First-principles data

Calculations on a (11-20)-oriented film of IrRhNi2Al4 (about 8 Å thick ({110} on the underlying cubic axes), with Ga for the outermost Al) with r2SCAN yield a workfunction of 4.93 eV. With PBEsol, we obtain for a (001)-oriented film of HfCrP (about 8 Å thick, with Zr for the outermost Hf) a workfunction of 3.84 eV. Calculations on the ZrCoZn(10-10) surface (P-62m, No. 189) (5.9 Å film) with r2SCAN yield a workfunction of 3.74 eV. With HSE06, we obtain for the NbRuAu(100) surface (Cmcm, No. 63) (7.6 Å film) a workfunction of 4.06 eV. With optB88-vdW, we obtain for a two-dimensional (2D) nanosheet of TaMoS2Se2 (Pmc2_1, No. 26) (1 layer) (remark: doubtful) a workfunction of 5.90 eV. With PBEsol, we obtain for the TaMo(100) surface (C2/m, No. 12) (15.9 Å film) a workfunction of 4.02 eV. Calculations on the BaSrPtGe(11-20) surface (R3m, No. 160) (6.6 Å film) with HSE12s yield a workfunction of 2.81 eV. Calculations on the (100) surface of CaAu2Si2 (I4/mmm) (10.8 Å film) with PBEsol yield a workfunction of 4.35 eV. With r2SCAN, we obtain for the Ca4ZrPd5(101) surface (P4/mmm, No. 123) (10.1 Å film) a workfunction of 3.42 eV. Calculations on the CaLa2Pd2(100) surface (P4/mbm, No. 127) (11.9 Å film) with r2SCAN+SOC yield a workfunction of 2.74 eV. Calculations on the TiAu3Zn2(110) surface (P4/mmm, No. 123) (10.8 Å film) with WC yield a workfunction of 4.49 eV. With HSE06, we obtain for the Ba2Au2Sn(100) surface (Immm, No. 71) (9.5 Å film) a workfunction of 2.75 eV. With HSE12, we obtain for a (110)-oriented film of WIr (about 8 Å thick ({100} on the underlying cubic axes), with Co for the outermost Ir) (remark: doubtful) a workfunction of 4.07 eV. Calculations on a (10-10)-oriented film of Ti6CuTe2 (about 12 Å thick (on the ordered crystal's own axes), with Hf for the outermost Ti) with LDA (remark: doubtful) yield a workfunction of 3.63 eV. With optPBE-vdW, we obtain for the Ir2Co(001) surface (C2/m, No. 12) (12.0 Å film) a workfunction of 5.44 eV. With r2SCAN, we obtain for the Zr2Co2Sn(100) surface (Cmmm, No. 65) (7.7 Å film) a workfunction of 3.91 eV. With PBEsol, we obtain for the (10-10) surface of YHg3 (P63/mmc) (11.3 Å film) a workfunction of 3.58 eV. Calculations on the Mo4BSi(101) surface (P4/mcc, No. 124) (3.7 Å film) with LDA yield a workfunction of 4.53 eV. With PBEsol+SOC, we obtain for the Ti2Ag3(110) surface (P4/nmm, No. 129) (4.7 Å film) (remark: doubtful) a workfunction of 4.30 eV. With r2SCAN, we obtain for the C14 NbCr2(10-10) surface (12.6 Å film) a workfunction of 4.10 eV. Calculations on the ZrPtGe(001) surface (Pnma, No. 62) (3.8 Å film) with LDA yield a workfunction of 4.00 eV. Calculations on the WCoNi2(100) surface (I4/mmm, No. 139) (3.5 Å film) with HSE06 (remark: doubtful: the cells may be in different spin or electronic states, so their differences needn't come from the stated change) yield a workfunction of 4.80 eV. With HSE06, we obtain for the (110) surface of Ba2Sr8Mg (C2/m) (12.1 Å film) a workfunction of 2.42 eV. Calculations on a P-for-S substitution (P_S) (site 1 of 3) in a sheet of TaWS3Se (1 in 18) with r2SCAN (remark: doubtful) yield a workfunction of 5.68 eV.